Simulation summary

When the (001) surface of BaLa3Al4Ge2 in Amm2 is calculated with PET-MAD (on structures that it relaxed, not DFT), the E_a(NH₃(g) dissociative adsorption, MLIP//MLIP) is 0.00 eV and the dissociation barrier of adsorbed NH₃ (MLIP, on MLIP-relaxed structures) is 0.74 eV.

When the (102) face of tetragonal NSbThZn in #129 is calculated with PET-MAD (on structures that it relaxed, not DFT), the E_a(NH₃(g) dissociative adsorption, MLIP//MLIP) is 0.00 eV and the dissociation barrier of adsorbed NH₃ (MLIP, on MLIP-relaxed structures) is 0.62 eV.

When the (001) surface of Ca2MgZn2 in P4/mbm is calculated with PET-MAD (on structures that it relaxed, not DFT), the E_a(NH₃(g) dissociative adsorption, MLIP//MLIP) is 0.18 eV and the dissociation barrier of adsorbed NH₃ (MLIP, on MLIP-relaxed structures) is 0.83 eV.

We ran PET-MAD (on structures that it relaxed, not DFT) on the (010) face of orthorhombic CoGeTh in #62 and found that its E_a(NH₃(g) dissociative adsorption, MLIP//MLIP) is 0.00 eV and its dissociation barrier of adsorbed NH₃ (MLIP, on MLIP-relaxed structures) is 0.92 eV.

When the (102) surface of LaMgSnSb in P4/nmm is calculated with PET-MAD (on structures that it relaxed, not DFT), the E_a(NH₃(g) dissociative adsorption, MLIP//MLIP) is 0.00 eV and the dissociation barrier of adsorbed NH₃ (MLIP, on MLIP-relaxed structures) is 0.80 eV.

When the (110) face of orthorhombic BaCu₃Mg₂ in #65 is calculated with PET-MAD (on structures that it relaxed, not DFT), the E_a(NH₃(g) dissociative adsorption, MLIP//MLIP) is 0.34 eV and the dissociation barrier of adsorbed NH₃ (MLIP, on MLIP-relaxed structures) is 1.41 eV.